DFT results

Cu1 Ga1 Y4 Zn2 (11-20) (#166) (4.9 Å thick) was studied in HSE03, where its vacuum work function equals 3.3 eV. Within r²SCAN+SOC, a neutral phosphorus vacancy defect (Vac_{P}) (next to 2 La and 4 Y) in La1 P2 Y1 (#123) (simulation box of 32 atoms) is found to have a density of states within about 0.4 eV of the Fermi energy of 0.241 states/eV per atom. Within DD-RSH-CAM, zinc at the magnesium position (Zn_{Mg}) in Mg2 O5 Te1 (#15) (1 in every 12 substituted) is found to have a calculated largest energy gap near the Fermi level of 6.566 eV and a calculated HOMO-LUMO gap of 6.566 eV. Within PET-OMAD-S (machine-learned potential), Ir6 Nb7 (#166) is found to have a V/N of 16 Å^3/atom. The (001) surface of GeSi5 (P21/m) (9.5 Å film, hydrogen-capped) was studied in DFT (r2SCAN), where its surface formation energy with respect to the bulk and H2 molecules equals 0.125 J m-2. A neutral Zn vacancy (site 2 of 2) in Cd3HgZn2Te6 (Pm) (24-atom cell, from the pure elements) was studied in DFT (PBEsol), where its ΔEf equals 2.1 eV. Within hybrid DFT (HSE06), As2 Co1 Cr1 (100) (#31) (3.5 Å thick) is found to have a calculated electronic band gap of 0.0 eV. Within SCAN, a sheet of ScGeBiTe4 (R3m) (1 layer) is found to have a calculated electronic band gap of 0.9 eV. Mercury at the gallium position (Hg_{Ga}) in Ga2 Se2 Te1 (#109) (1 in every 16 substituted) was studied in DFT (r2SCAN) (remark: doubtful: the moment doesn't fit the electron count, so bands are partly filled on this k-mesh), where its cell spin magnetic moment equals 0.731 μB and its max. atomic spin moment ms equals 0.147 μB. Within DFT (PBEsol), hcp barium (0001) (3.6 Å thick) is found to have a vacuum work function of 2.3 eV. As measured, Ba (phase not stated) has a work function of 2.52 eV (average over faces, photoelectric). Within hybrid DFT (HSE06), C1 N1 Nb2 (110) (#36) (4.1 Å thick) is found to have a density of states within about 0.2 eV of the Fermi energy of 0.370 states/eV per atom. A neutral native nitrogen interstitial (N_{i}) in ordered Hf0.5Ti0.5N (#194) (32-atom supercell, referenced to the pure elements) was studied in rev-vdW-DF2 (remark: doubtful: it includes the strain energy of another functional's geometry), where its ΔEf equals 3.5 eV. Within DFT (PBEsol), YScTi2O7 (C2) is found to have a low-frequency dielectric constant of 16. Within DFT (r2SCAN), neutral helium at an interstitial site (He_{i}) in Cr1 F5 K2 O1 (#15) (simulation box of 36 atoms) is found to have a maximum displacement of a host atom from its unrelaxed position of 0.052 angstrom. Within r²SCAN+rVV10, K1 Na2 P1 (#59) is found to have a V/N of 27 Å^3/atom. A neutral cesium vacancy defect (Vac_{Cs}) in Co1 Cs1 K2 O2 (#139) (30-atom supercell, referenced to the pure elements) was studied in DFT (r2SCAN), where its ΔEf equals 0.4 eV.